Calculated properties

- Na2ZnH2Te in Pnma: r2SCAN+rVV10 modulus of rigidity (G) 13 GPa, modulus of elasticity in tension 34 GPa
- Ca₂SbN₃ in C2/m, (131)-oriented surface: r2SCAN+rVV10 E_surf 1.0 J/m²
- WSi₇Se₈S₇F in P1, (010)-oriented surface: r2SCAN+rVV10 (remark: may be polar) E_surf 0.7 J/m²
- Cd₂TeI₂ in I4̄m2: r2SCAN+rVV10 cell volume per atom 39 Å^3/atom
- AcSCl in F-43m: r2SCAN+rVV10 bulk modulus 61 GPa
- Ba₄AgMo₅O₂₀ in P1̄: r2SCANh calculated density 4.99 g/cm3, formation energy with respect to competing phases 39 meV atom⁻¹
- Y₅Cu₂O₄(OH)₂Se₂S₂ in R3̄m: r2SCAN+D4 calculated density 4.93 g/cm3, formation energy with respect to competing phases 99 meV atom⁻¹, DOS at EF 0.22 per eV per atom
- Mn4Ni5Al3 in P3m1: r²SCAN magnetic moment 0.8 Bohr magnetons per atom
- Ni₈Al₂Si in I4/mmm: r²SCAN formation enthalpy -0.4 eV per atom
- GdAsO₃ in Pnma, (101)-oriented surface: r²SCAN E_surf 0.5 J/m²
- TiO2 in Cmcm, (001) surface: r²SCAN E_surf 0.6 J/m²; vs measured: TiO2 (rutile, P42/mnm): mean surface energy 2.2 J/m² (surface enthalpy)
- Nb3SiC in Cmcm, dilute Cu solute: r²SCAN dilute heat of solution of Cu -0.08 eV, Cu solution enthalpy at saturation -0.08 eV, volume change per Cu solute atom 0.1 Å³, heat of solution at saturation minus that from the element 0.00 eV
- Li8Sr2Al2Sb2Se5 in R-3m: r²SCAN bulk modulus 40 GPa
- LiPd₂Al₃ in P3̄m1, (0001)-oriented surface: r²SCAN workfunction 3.2 eV
- Na₃GaAs₂ in Ibam: HSE calculated energy band gap 1.4 eV
- Ac₃AsSe₃ in R3c: r²SCAN formation enthalpy -2.2 eV per atom